Simulation summary

compound	case	theory	remark	result
a-Si$_{2}$N$_{2}$O (NH$_{2}$: 1.7 nm⁻², OH: 3.4 nm⁻², NH: 3.4 nm⁻²)	reaction O-H* + PCl3 → O-PCl2* + HCl, 1.18 nm² cell, gas at 10 Pa	transition-state theory on rev-vdW-DF2//r2SCAN+rVV10	this method missed its lab check on sticking probabilities; its edge-sharing tetrahedra may be unusually reactive; one patch of a glass that a learned potential made; the slab has a lower form; with estimated vibrations	log10 of the rate constant of the reaction from the adsorbed state in s⁻¹ (250 °C) 2.0
gaseous RhMe3	name: trimethylrhodium	B2GP-PLYP-D3(BJ)//ωB97X-D3(BJ)	not checked against measurements	vertical ionization energy 8.03 eV; adiabatic ionization energy 7.86 eV; adiabatic electron affinity 0.22 eV; anion vertical detachment energy 1.81 eV